[r²SCAN] BaEu2ZnO5 in Pnma, at 300 K: frequency below which heat is carried in 100 nm grains (50%) = 54 cm-1, frequency below which heat is carried in 100 nm grains (90%) = 244 cm-1
[r²SCAN] EuTiO3Cl in C2/m, at a temperature of 600 K: frequency below which heat is carried in 100 nm grains (50%) = 70 cm-1, frequency below which heat is carried in 100 nm grains (90%) = 335 cm-1